Computed values

* NiSb2Ti in P-3m1, (11-22) surface, spin-restricted: DFT-PBEsol surface energy 1.2 J m⁻²
* InMoO6Sc in Pnc2: DFT (r2SCAN) calculated E_gap 2.3 eV